Computed values

Crystal	Case	Functional	Remark	Result
model SiOCH: methylated a-SiO₂, 2.8 Si-CH₃ nm⁻², 1.4 OH nm⁻²	reaction O-H* + Ru(EtCp)2 → O-Ru(EtCp)* + EtCpH (Ru(EtCp)2 = bis(ethylcyclopentadienyl)ruthenium) at a full inhibitor layer of benzoic acid (bound by PhCOOH + OH* → C7H5O2* + H2O; 0.7 per nm²), 1.45 nm² cell, gas at 10 Pa	transition-state theory on optB88-vdW//r2SCAN+rVV10	not checked against measurements; an unconfirmed saddle; one patch of a glass that a learned potential made; the separated products may be too high; the slab may have a lower form; with estimated vibrations	log10 of the net rate per site in s⁻¹, ignoring competing reactions (150 °C) -19.3; log10 of the net rate per site in s⁻¹, ignoring competing reactions (250 °C) -14.8; log10 of the net rate per site in s⁻¹, ignoring competing reactions (350 °C) -11.8
bare Ru(0001)	reaction CoCp(CO)2 → C7H4CoO2* + H* (by C-H scission; CoCp(CO)2 = dicarbonyl(cyclopentadienyl)cobalt) at a full inhibitor layer of bis(dimethylamino)dimethylsilane (bound by SiMe2(NMe2)2 → SiC6H17N2* + ½ H2; 1.9 per nm²), 1.57 nm² cell, gas at 10 Pa	transition-state theory on r2SCAN+rVV10	not checked against measurements; an unconfirmed saddle; no path to this product was searched; the inhibitors move aside, over an unknown barrier; with estimated vibrations	log10 of the net rate per site in s⁻¹, ignoring competing reactions (150 °C) -8.3; log10 of the net rate per site in s⁻¹, ignoring competing reactions (250 °C) -7.0; log10 of the net rate per site in s⁻¹, ignoring competing reactions (350 °C) -6.1
W(110) with a (2×1) array of threefold-coordinated O adatoms at a coverage of 0.5 ML	reaction Hf(NMe2)4 → Hf(NMe2)3* + NMe2* (Hf(NMe2)4 = tetrakis(dimethylamido)hafnium), 1.13 nm² cell, gas at 10 Pa	transition-state theory on r2SCAN+rVV10	this method missed its lab check on sticking probabilities; no saddle was found; the adsorbed molecule has a nearly broken bond; the product can fall back, so it assumes a further step that takes 1 s	log10 of the net rate per site in s⁻¹, ignoring competing reactions (150 °C) 4.1; log10 of the net rate per site in s⁻¹, ignoring competing reactions (250 °C) 4.1; log10 of the net rate per site in s⁻¹, ignoring competing reactions (350 °C) 4.0; log10 of the net rate per site in s⁻¹, ignoring competing reactions (450 °C) 1.8
amorphous Si₃N₄ with 4.3 NH₂ and 4.3 NH per 100 Å² of surface	reaction N-H* + MoCl5 → N-MoCl4* + HCl at a full inhibitor layer of butylamine (bound by BuNH2 → C4H11N*; 1.7 per nm²), 1.16 nm² cell, gas at 10 Pa	transition-state theory on HSE06-D3(BJ)//r2SCAN+rVV10	not checked against measurements; an unconfirmed saddle; its edge-sharing tetrahedra may be unusually reactive; its electronic state is in doubt; one patch of a glass that a learned potential made; the separated products may be too high; the slab has a lower form; with estimated vibrations	log10 of the net rate per site in s⁻¹, ignoring competing reactions (250 °C) 4.0; log10 of the net rate per site in s⁻¹, ignoring competing reactions (400 °C) 4.1; log10 of the net rate per site in s⁻¹, ignoring competing reactions (550 °C) 4.0
amorphous HfO₂ with 6.7 OH per 100 Å² of surface	reaction [CH3S]* + HfCp(NMe2)3 → NMe2* + [CH3S]Hf(C5H5)(NMe2)2 (HfCp(NMe2)3 = (cyclopentadienyl)tris(dimethylamido)hafnium) at a full inhibitor layer of methanethiol (bound by MeSH + OH* → CH3S* + H2O; 3.3 per nm²), 1.19 nm² cell, gas at 10 Pa	transition-state theory on rev-vdW-DF2//r2SCAN+rVV10	not checked against measurements; from a constrained structure, not a true saddle; one patch of a glass that a learned potential made; the true top may be higher; with estimated vibrations	log10 of the net rate per site in s⁻¹, ignoring competing reactions (150 °C) -4.4; log10 of the net rate per site in s⁻¹, ignoring competing reactions (250 °C) -4.9; log10 of the net rate per site in s⁻¹, ignoring competing reactions (350 °C) -5.3
amorphous Al₂O₃ with 7.2 OH per 100 Å² of surface	reaction [C4H4N]* + MoCl5 → Cl* + [C4H4N]MoCl4 at a full inhibitor layer of pyrrole (bound by pyrrole + OH* → C4H4N* + H2O; 2.7 per nm²), 1.11 nm² cell, gas at 10 Pa	transition-state theory on rev-vdW-DF2//r2SCAN+rVV10	not checked against measurements; from a constrained structure, not a true saddle; one patch of a glass that a learned potential made; the slab has a lower form; with estimated vibrations	log10 of the net rate per site in s⁻¹, ignoring competing reactions (250 °C) -7.5; log10 of the net rate per site in s⁻¹, ignoring competing reactions (400 °C) -6.4; log10 of the net rate per site in s⁻¹, ignoring competing reactions (550 °C) -5.6
bare Mo(110) surface	reaction SiPh(OMe)3 → SiPh(OMe)2* + OMe* (SiPh(OMe)3 = trimethoxy(phenyl)silane), 1.12 nm² cell, gas at 10 Pa	transition-state theory on r2SCAN+rVV10	this method missed its lab check on sticking probabilities; crowded by its periodic images; the product can fall back, so it assumes a further step that takes 1 s	log10 of the net rate per site in s⁻¹, ignoring competing reactions (150 °C) 4.3; log10 of the net rate per site in s⁻¹, ignoring competing reactions (250 °C) 4.2; log10 of the net rate per site in s⁻¹, ignoring competing reactions (350 °C) 3.9; log10 of the net rate per site in s⁻¹, ignoring competing reactions (450 °C) 3.5
bare Cu(111)	reaction Mo(NMe2)4 → Mo(NMe2)3* + NMe2* (Mo(NMe2)4 = tetrakis(dimethylamido)molybdenum), 0.88 nm² cell, gas at 10 Pa	transition-state theory on r2SCAN+rVV10	this method missed its lab check on sticking probabilities; crowded by its periodic images; the product can fall back, so it assumes a further step that takes 1 s; the saddle may be that of another motion	log10 of the net rate per site in s⁻¹, ignoring competing reactions (150 °C) 2.7; log10 of the net rate per site in s⁻¹, ignoring competing reactions (250 °C) 1.9; log10 of the net rate per site in s⁻¹, ignoring competing reactions (350 °C) -0.9; log10 of the net rate per site in s⁻¹, ignoring competing reactions (450 °C) -2.9
TiN(100) (clean surface)	reaction Mo(cht)(CO)3 → C10H7MoO3* + H* (by C-H scission, on the surface's metal atoms; Mo(cht)(CO)3 = tricarbonyl(cycloheptatriene)molybdenum) at a full inhibitor layer of butanethiol (bound by BuSH → C4H9S* + ½ H2; 5.6 per nm²), less one molecule per cell,, 1.78 nm² cell, gas at 10 Pa	transition-state theory on r2SCAN+rVV10	not checked against measurements; from a constrained structure, not a true saddle; the final products' energy is unknown; the inhibitors move aside, over an unknown barrier; the reference layer relaxed to a lower form; with estimated vibrations	log10 of the net rate per site in s⁻¹, ignoring competing reactions (150 °C) -36.5; log10 of the net rate per site in s⁻¹, ignoring competing reactions (250 °C) -30.1; log10 of the net rate per site in s⁻¹, ignoring competing reactions (350 °C) -25.8
amorphous TiO₂ with 4.1 OH per 100 Å² of surface	reaction O-H* + Ti(NMe2)4 → O-Ti(NMe2)3* + HNMe2 (Ti(NMe2)4 = tetrakis(dimethylamido)titanium) at a full inhibitor layer of bis(dimethylamino)dimethylsilane (bound by SiMe2(NMe2)2 + H* → SiC4H12N* + C2H7N; 2.0 per nm²), less one molecule per cell,, 1.46 nm² cell, gas at 10 Pa	transition-state theory on r2SCAN+rVV10	not checked against measurements; an unconfirmed saddle; one patch of a glass that a learned potential made; with estimated vibrations	log10 of the net rate per site in s⁻¹, ignoring competing reactions (150 °C) -0.1; log10 of the net rate per site in s⁻¹, ignoring competing reactions (250 °C) -1.5; log10 of the net rate per site in s⁻¹, ignoring competing reactions (350 °C) -2.4
amorphous Si₂N₂O surface terminated with 1.7 NH₂, 3.4 OH and 3.4 NH groups per nm²	reaction O-H* + PH2(tBu) → O-PH(tBu)* + H2 (PH2(tBu) = (tert-butyl)phosphine), 1.18 nm² cell, gas at 10 Pa	transition-state theory on optB88-vdW//r2SCAN+rVV10	r2SCAN+rVV10 missed its lab check on sticking probabilities; its edge-sharing tetrahedra may be unusually reactive; one patch of a glass that a learned potential made; the slab has a lower form; with estimated vibrations	log10 of the net rate per site in s⁻¹, ignoring competing reactions (150 °C) -22.1; log10 of the net rate per site in s⁻¹, ignoring competing reactions (250 °C) -18.0; log10 of the net rate per site in s⁻¹, ignoring competing reactions (350 °C) -15.2; log10 of the net rate per site in s⁻¹, ignoring competing reactions (450 °C) -13.1
amorphous Ta₂O₅ with 4.7 OH per 100 Å² of surface	reaction O-H* + Hf(NMe2)4 → O-Hf(NMe2)3* + HNMe2 (Hf(NMe2)4 = tetrakis(dimethylamido)hafnium) at a full inhibitor layer of bis(dimethylamino)dimethylsilane (bound by SiMe2(NMe2)2 + H* → SiC4H12N* + C2H7N; 3.1 per nm²), less one molecule per cell,, 1.27 nm² cell, gas at 10 Pa	transition-state theory on HSE06-D3(BJ)//r2SCAN+rVV10	not checked against measurements; from a constrained structure, not a true saddle; one patch of a glass that a learned potential made; the slab has a lower form; with estimated vibrations	log10 of the net rate per site in s⁻¹, ignoring competing reactions (150 °C) -1.1; log10 of the net rate per site in s⁻¹, ignoring competing reactions (250 °C) -2.2; log10 of the net rate per site in s⁻¹, ignoring competing reactions (350 °C) -2.9
Cu₂O(100) with a bridging OH density of 5.6 nm⁻², as a model of the native oxide on Cu	reaction Ru(cymene)(chd) → C16H21Ru* + H* (by C-H scission; Ru(cymene)(chd) = (1,3-cyclohexadiene)(p-cymene)ruthenium), 1.43 nm² cell, gas at 10 Pa	transition-state theory on HSE06-D3(BJ)//r2SCAN+rVV10	r2SCAN+rVV10 missed its lab check on sticking probabilities; a by-product's leaving isn't counted; a lower path may exist; crowded by its periodic images; the product can fall back, so it assumes a further step that takes 1 s; with estimated vibrations	log10 of the net rate per site in s⁻¹, ignoring competing reactions (150 °C) -21.3; log10 of the net rate per site in s⁻¹, ignoring competing reactions (250 °C) -18.9; log10 of the net rate per site in s⁻¹, ignoring competing reactions (350 °C) -18.5; log10 of the net rate per site in s⁻¹, ignoring competing reactions (450 °C) -18.2
dimerized Si(100)-(2×1) slab bearing one OH per dimer along one side of the row and one H per dimer along the other	reaction Si-H* + aniline → Si-NHPh* + H2, 1.18 nm² cell, gas at 10 Pa	transition-state theory on r2SCAN+rVV10	this method missed its lab check on sticking probabilities; with estimated vibrations	log10 of the net rate per site in s⁻¹, ignoring competing reactions (150 °C) -13.9; log10 of the net rate per site in s⁻¹, ignoring competing reactions (250 °C) -11.4; log10 of the net rate per site in s⁻¹, ignoring competing reactions (350 °C) -9.7; log10 of the net rate per site in s⁻¹, ignoring competing reactions (450 °C) -8.4
hydroxylated monoclinic ZrO₂(1̄11) facet bearing 4.5 bridging OH groups per square nanometer	reaction RuCpEt(CO)2 → Ru(C5H5)(CO)2* + Et* (RuCpEt(CO)2 = dicarbonyl(cyclopentadienyl)(ethyl)ruthenium), 1.33 nm² cell, gas at 10 Pa	transition-state theory on HSE06-D3(BJ)//r2SCAN+rVV10	r2SCAN+rVV10 missed its lab check on sticking probabilities; a higher saddle may lie on the way; a lower path may exist; the product can fall back, so it assumes a further step that takes 1 s; the saddle covers only part of the step; with estimated vibrations	log10 of the net rate per site in s⁻¹, ignoring competing reactions (150 °C) -14.5; log10 of the net rate per site in s⁻¹, ignoring competing reactions (250 °C) -14.4; log10 of the net rate per site in s⁻¹, ignoring competing reactions (350 °C) -14.4; log10 of the net rate per site in s⁻¹, ignoring competing reactions (450 °C) -14.4